crystal  case  theory  Seebeck coefficient at 600 K (doping 1e+18 per cm³) [μV/K]  Seebeck coefficient at 600 K (doping 1e+19 per cm³) [μV/K]  Seebeck coefficient at 600 K (doping 1e+20 per cm³) [μV/K]  Seebeck coefficient at 600 K (doping 1e+21 per cm³) [μV/K]
anatase hafnium dioxide  hole transport  HSE06 with spin–orbit coupling  825  626  430  242